Computed values

LC-ωPBE predicts that a Ga dangling bond (backed by two As and one O) near the interface of Al2O3 on cation-terminated In0.5Ga0.5As(001) (0.5 Å into the In0.5Ga0.5As from interface 2, the lower cation-terminated (001) face of In0.5Ga0.5As against Al2O3, total charge 0, reaction: Ga• + NH3 → Ga-NH2 + H) (remark: one path at one site in one model; the dangling bond's spin starts on another atom; the released atom ends up bonded, not free; not checked against measurements) has a formation energy of the initial state from the neutral dangling bond and gas-phase NH3 of -0.98 eV.
r2SCAN+rVV10 predicts that a Si DB with three Si nearest neighbours near the interface of Si(001)/SiO2/HfO2 (0.6 Å into the Si from interface 4, the lower (001) face of Si against SiO2, total charge 0, reaction: Si• + NH3 → Si-NH2 + H) (remark: one path at one site in one model; the released atom ends up bonded, not free; the bonds that change differ from those named; not checked against measurements) has a formation energy of the initial state from the neutral dangling bond and gas-phase NH3 of -0.44 eV and an E_TS − E(DB⁰) − E(NH3, gas) of 0.89 eV.
RPBE predicts that a Si dangling bond (backed by three O) near the interface of SiO2 on Si(001) (model 2) (2.6 Å into the amorphous SiO2 from interface 1, total charge 0, reaction: Si• + NH3 → Si-NH2 + H) (remark: one path at one site in one model; the released atom ends up bonded, not free; an end point may not be fully relaxed; not checked against measurements) has a formation energy of the initial state from the neutral dangling bond and gas-phase NH3 of 0.76 eV.
HSE06 predicts that a Si dangling bond with mixed back-bonding (two C, one N) near nitrided-SiO2-covered 4H-SiC(11-20) (0.6 Å into the 4H-SiC from interface 2, total charge 0, reaction: Si• + NH3 → Si-NH2 + H) (remark: one path at one site in one model; the bonds that change differ from those named; an end point may not be fully relaxed; not checked against measurements) has a formation energy of the initial state from the neutral dangling bond and gas-phase NH3 of -0.42 eV, an E_TS − E(DB⁰) − E(NH3, gas) of 1.36 eV and an energy change from the isolated neutral dangling bond and gaseous NH3 to the final state of 0.82 eV.